First-principles data

Task: estimate the r2SCAN+D3(BJ) result for a $\mathrm{Ge_{Si}}$ center (site 1 of 2) in La$_{2}$Pt$_{3}$AuSi$_{4}$ (C2, No. 5) (substitution level 1/12) (remark: doubtful: it includes the strain energy of another functional's geometry).
Answer: energy of substitution 0.38 eV